Calculated properties

Fe2 cluster on H-terminated Si(111) (one H per top Si atom), energetically lowest form found, including reactive binding to the surface
functional: PBEsol
remark: the same calculation in r2SCAN+rVV10 missed its lab check; it reacts with the surface, and a lower structure may well be missing
Eb/n relative to isolated adatoms (positive = attractive): 0.12 eV
energy per metal atom referenced to the bulk phase of the metal: 1.81 eV
Eb/n relative to isolated gas-phase atoms (positive = bound): 3.85 eV